Simulation summary

Task: estimate the PBE result for Sc6ReSb2 in P-62m.
Answer: theoretical bandgap 0.00 eV